Calculated properties

Within SOGGA, a neutral Fe-on-Mn antisite in MnFeCoPd (P4mm) (32-atom cell) is found to have a N(E) within ~0.4 eV of E_F of 1.214 states/eV per atom, a spin polarization around the Fermi energy of 8.33 %, a total magnetic moment per cell of 54.74 Bohr magnetons and a largest local spin magnetic moment μ_spin of 2.819 Bohr magnetons.
Within MS-B86bl, an Al_Ge center (site 1 of 6) in ordered Sn0.125Ge0.75Si0.125 (R3m, #160) (1 out of 24) is found to have a N(E) within ~0.4 eV of E_F of 0.126 states/eV per atom.
Within EAM (force field), Fe2Pt3Cu (P4/mmm) is found to have a V/N of 12.8 Å^3/atom.
A neutral V_As center (next to 1 Al and 3 Ga) in AlAs2Ga2N (Cm, #8) (supercell of 36 atoms) was studied in r²SCAN, where its N(E) within ~0.4 eV of E_F equals 0.090 states/eV per atom.
Experiment gives V (bcc, Im-3m) a mean surface energy of 2.5 J/m². Within MEAM (force field), the (001) surface plane of body-centered cubic vanadium metal (7.4 Å thick film) is found to have a surface energy γ of 2.74 J/m2.
A Si_As center in AsBrS (P2_1/m, #11) (1 out of 8) was studied in r2SCAN+D3(BJ), where its ΔE_sub equals -0.11 eV.
Within PET-MAD-S 1.6 (machine-learned potential), CHf2N4Ti3 (I4mm, #107) is found to have a ΔE_f of -1.79 eV atom⁻¹.
Within r²SCAN, the (100) surface plane of CoGe2RuSr (I-4m2, #119) (6.2 Å thick film) is found to have a surface energy γ of 1.57 J/m2.
WRh (Pmma) was studied in r2SCAN+rVV10, where its N(E) within ~0.2 eV of E_F equals 0.701 states/eV per atom and its mean Fermi speed equals 5.438 10⁵ m/s.
Within HSE06, a film with its surfaces parallel to the (001) planes of Rh2Ta (slab thickness of about 12 Å) is found to have a work function Φ of 4.08 eV.
Within PBEsol+DMFT, the (10-11) surface plane of AlB2-type vanadium diboride (7.8 Å thick film) is found to have a largest long-lived d-shell local moment in the paramagnetic state of 0.152 Bohr magnetons, a largest instantaneous d-shell magnetic moment of 1.778 Bohr magnetons and a m*/m_band of 1.195.
The (11-20) surface plane of HfN4NbZr2 (R3m, #160) (4.8 Å thick film) was studied in MACE-MPA-0 (machine-learned potential), where its surface energy γ equals 2.42 J/m2.